amorphous InGaZnO4 of low density (4.75 g/cm³), In atom (neighbours O at 2.11, 2.13, 2.20, 2.24, 2.25 and 2.38 Å; nearest metal Ga at 3.04 Å; 3.68 Å from the defect) at interstitial H (charge 0; as a hydroxyl; nearest metals Ga at 2.4 Å, Zn at 2.6 Å, In at 2.7 Å, Ga at 3.2 Å and Zn at 3.2 Å)
functional: HSE06 on r²SCAN geometries
remark: not checked against measurements; a learned potential made the glass; it may ionize in a larger cell; this method's Ga and In couplings were 30 to 70% too small in two measured radicals; the isotropic part lacks core polarization
isotropic hyperfine parameter a for In-115: 236 MHz
smallest-magnitude principal value of the ¹¹⁵In hyperfine tensor: 234 MHz
¹¹⁵In A-tensor principal value (middle by absolute value): 235 MHz
principal ¹¹⁵In hyperfine coupling constant of greatest magnitude: 238 MHz